DFT results

H on O's site in a stack of amorphous Al2O3 between W(110) electrodes with 6.2 more O per nm², 1.5 Å from the electrode's outer plane at interface 1, at a site bonded to 1 Al + 3 W, 8.8×10¹³ per cm² by PBEsol (remark: one site in one model; the defect moves or rebonds away from this site; not checked against measurements) => defect formation energy at the electrode Fermi level, referenced to H2 and O2 molecules 3.72 eV
amorphous In-Ga-Zn oxide (In:Ga:Zn = 3:1:1), O atom (neighbours Ga at 1.88 Å (which has 4 O), Zn at 2.04 Å (3 O), In at 2.12 Å (5 O), Zn at 2.15 Å (5 O); 2.56 Å from the defect) at an O vacancy (charge 0; the missing O was bonded to 2 In and 2 Zn; nearest metals In at 1.8 Å, Zn at 2.0 Å, Zn at 2.1 Å, In at 2.4 Å and Zn at 3.2 Å) by LAK with a full core hole on r2SCAN geometries (remark: such values missed their lab check; a learned potential made the glass) => O K-edge NEXAFS onset shift referenced to the same atom without the defect -0.81 eV, O K-edge absorption centroid shift relative to the same atom without the defect -0.18 eV